First-principles data

an O vacancy near the interface of amorphous Al2O3 on SnO(001), 0.8 Å into the amorphous Al2O3 from interface 2, at a site bonded to 2 Al
functional: r²SCAN+rVV10
remark: one site in one model; one charge is only metastable; the same calculation in HSE06 missed its lab check
defect transition level (+1/0) above E_V of SnO: -0.49 eV